Calculated properties

r2SCAN on HSE06 geometries run on GaN (gallium nitride), Rh at the Ga position, charge -1, spin 3/2, about C3v symmetry, nucleus: Rh with 4 N at 2.13 Å, part of the defect and with the most spin (remark: transition-metal guests' couplings missed their lab check; the orbital term is left out, and may be large) finished: isotropic ¹⁰³Rh hyperfine coupling a = 51.6 MHz, axial ¹⁰³Rh hyperfine coupling b (A∥ = a + 2b) = 0.09 MHz